Q: What does EAM (force field) give for WTa11 (Cmmm, No. 65) (+1.5% biaxial strain in the (001) plane)?
A: The energy relative to the unstrained cell is 6.011 meV/atom and the mean in-plane stress, positive in tension is 3.622 GPa.

Task: estimate the PET-OMat-S+D3(BJ) (machine-learned potential) result for ZnLaGeI (R-3m, No. 166) (+1.2% biaxial strain in the (0001) plane).
Answer: energy relative to the unstrained cell 2.326 meV/atom and mean in-plane stress, positive in tension 1.070 GPa

Task: estimate the DFT (PBEsol) result for Cu8Ag (P-31m, No. 162) (+1% uniaxial strain along [1-100]).
Answer: energy relative to the unstrained cell 0.577 meV/atom and uniaxial stress, positive in tension 1.695 GPa

Task: estimate the MEAM (force field) result for Ni7Fe3 (C2/m, No. 12) (+4.5% biaxial strain in the (001) plane).
Answer: energy relative to the unstrained cell 41.37 meV/atom and mean in-plane stress, positive in tension 12.32 GPa

Task: estimate the DFT (PBEsol) result for Zn4CdSe3Te2 (Cm, No. 8) (-0.8% biaxial strain in the (001) plane).
Answer: energy relative to the unstrained cell 0.815 meV/atom and mean in-plane stress, positive in tension -0.644 GPa

Task: estimate the DFT (PBEsol) result for Y4CaSrO8 (Amm2, No. 38) (+2.4% biaxial strain in the (001) plane, other dimensions held).
Answer: energy relative to the unstrained cell 13.38 meV/atom and mean in-plane stress, positive in tension 6.239 GPa

Q: What does r2SCAN meta-GGA give for SbGa3Se4Te2 (Cm, No. 8) (+1.6% uniaxial strain along [100])?
A: The energy relative to the unstrained cell is 0.931 meV/atom and the uniaxial stress, positive in tension is 0.675 GPa.

Q: What does DFT-LDA give for AgAlO2 (P63/mmc) (+1.2% biaxial strain in the (11-20) plane)?
A: The energy relative to the unstrained cell is 4.305 meV/atom and the mean in-plane stress, positive in tension is 5.264 GPa.

Task: estimate the MACE-MPA-0 (machine-learned potential) result for PtNiNb5Ti (Pmm2, No. 25) (-1.5% biaxial strain in the (100) plane).
Answer: energy relative to the unstrained cell 9.129 meV/atom and mean in-plane stress, positive in tension -5.981 GPa

Q: What does MACE-MPA-0+D3(BJ) (machine-learned potential) give for Cu2SrO2 (I41/amd, No. 141) (+3% biaxial strain in the (100) plane, other dimensions held)?
A: The energy relative to the unstrained cell is 16.68 meV/atom and the mean in-plane stress, positive in tension is 5.523 GPa.

Q: What does DFT (PBEsol) give for AlZnTi (P63/mmc, No. 194) (-2% uniaxial strain along [1-100])?
A: The energy relative to the unstrained cell is 4.056 meV/atom and the uniaxial stress, positive in tension is -4.395 GPa.

Task: estimate the MACE-MPA-0 (machine-learned potential) result for Al3ScGa2N4P2 (Cm, No. 8) (+2% biaxial strain in the (001) plane, other dimensions held).
Answer: energy relative to the unstrained cell 8.165 meV/atom and mean in-plane stress, positive in tension 4.261 GPa

Q: What does PET-OMat-S (machine-learned potential) give for Ga3AgBa (I4mm, No. 107) (+2.25% shear strain between [001] and [100])?
A: The energy relative to the unstrained cell is 1.099 meV/atom and the shear stress is 0.630 GPa.

Task: estimate the CHGNet 0.3.0 (machine-learned potential) result for Na2InBiI6 (R3) (-1% biaxial strain in the (0001) plane).
Answer: energy relative to the unstrained cell 0.183 meV/atom and mean in-plane stress, positive in tension -0.066 GPa

Q: What does MACE-MPA-0 (machine-learned potential) give for Sn4Pd2Ni (Cm, No. 8) (-4.5% biaxial strain in the (010) plane)?
A: The energy relative to the unstrained cell is 34.27 meV/atom and the mean in-plane stress, positive in tension is -6.691 GPa.

Q: What does MACE-MPA-0 (machine-learned potential) give for CrTi2N3 (I4/mmm, No. 139) (-2.25% biaxial strain in the (001) plane, other dimensions held)?
A: The energy relative to the unstrained cell is 22.10 meV/atom and the mean in-plane stress, positive in tension is -18.90 GPa.

Task: estimate the PET-MAD-S 1.6+D3(BJ) (machine-learned potential) result for InAlCl6 (C2) (+1.5% uniaxial strain along [100]).
Answer: energy relative to the unstrained cell 0.845 meV/atom and uniaxial stress, positive in tension 0.732 GPa

Q: What does r2SCAN meta-GGA give for phi-In2Ag (I4/mcm, No. 140) (+0.75% uniaxial strain along [001]) (remark: doubtful: the k-mesh, or the interpolation on it, may be too coarse)?
A: The energy relative to the unstrained cell is 0.199 meV/atom and the uniaxial stress, positive in tension is 0.514 GPa.

Task: estimate the BLYP result for elpasolite YNaCs2Br6 (Fm-3m, No. 225) (-0.8% biaxial strain in the (001) plane).
Answer: energy relative to the unstrained cell 0.545 meV/atom and mean in-plane stress, positive in tension -0.294 GPa

Task: estimate the r2SCAN+rVV10 result for alpha-MoO3 (Pnma) (+2.4% biaxial strain in the (010) plane, other dimensions held).
Answer: energy relative to the unstrained cell 4.222 meV/atom and mean in-plane stress, positive in tension 2.523 GPa

Task: estimate the PET-OMAD-S (machine-learned potential) result for PdV5 (C2/m, No. 12) (-2.25% biaxial strain in the (001) plane).
Answer: energy relative to the unstrained cell 9.865 meV/atom and mean in-plane stress, positive in tension -5.454 GPa

Task: estimate the PET-OMAD-S (machine-learned potential) result for CoZrSi (Pnma, No. 62) (-3% biaxial strain in the (100) plane).
Answer: energy relative to the unstrained cell 27.05 meV/atom and mean in-plane stress, positive in tension -10.60 GPa

Q: What does EAM (force field) give for Ni5Pd4PtFe2 (Pm, No. 6) (+2.25% biaxial strain in the (001) plane)?
A: The energy relative to the unstrained cell is 9.407 meV/atom and the mean in-plane stress, positive in tension is 5.197 GPa.

Task: estimate the MACE-MPA-0+D3(BJ) (machine-learned potential) result for SnGe4SiN8 (Pm, No. 6) (+3.6% shear strain between [100] and [010]).
Answer: energy relative to the unstrained cell 2.228 meV/atom and shear stress 1.545 GPa

Q: What does MACE-MPA-0 (machine-learned potential) give for AlNb2N (P63/mmc, No. 194) (-2.4% biaxial strain in the (10-10) plane)?
A: The energy relative to the unstrained cell is 12.27 meV/atom and the mean in-plane stress, positive in tension is -6.173 GPa.

Q: What does DFT (PBEsol) give for tetragonal SrTiO3 (I4/mcm) (-1% biaxial strain in the (001) plane)?
A: The energy relative to the unstrained cell is 2.655 meV/atom and the mean in-plane stress, positive in tension is -3.377 GPa.

Q: What does MACE-MPA-0 (machine-learned potential) give for Al5Co4Ru (Cmmm, No. 65) (-0.8% biaxial strain in the (001) plane)?
A: The energy relative to the unstrained cell is 1.587 meV/atom and the mean in-plane stress, positive in tension is -2.649 GPa.

Task: estimate the GFN1-xTB (tight binding) result for orthorhombic Bi2Se3 (Pnma) (+1.5% biaxial strain in the (001) plane, other dimensions held) (remark: doubtful: it relaxed to a cell whose proportions differ from the given one's by over 8%).
Answer: energy relative to the unstrained cell 4.901 meV/atom and mean in-plane stress, positive in tension 1.948 GPa

Q: What does r2SCAN meta-GGA give for Al2In3PSb4 (Cm, No. 8) (+1.5% shear strain between [010] and [001])?
A: The energy relative to the unstrained cell is 0.539 meV/atom and the shear stress is 0.378 GPa.

Task: estimate the TM result for ZrHf3O8 (Amm2, No. 38) (+2% biaxial strain in the (001) plane).
Answer: energy relative to the unstrained cell 15.21 meV/atom and mean in-plane stress, positive in tension 11.10 GPa

Task: estimate the SevenNet-0 (machine-learned potential) result for α2-AlTi3 (+1.8% shear strain between [1-100] and [0001]).
Answer: energy relative to the unstrained cell 0.384 meV/atom and shear stress 0.402 GPa

Q: What does MACE-MPA-0 (machine-learned potential) give for Cd4HgSe2Te3 (R3m) (+3.6% uniaxial strain along [11-20], other dimensions held)?
A: The energy relative to the unstrained cell is 7.484 meV/atom and the uniaxial stress, positive in tension is 1.911 GPa.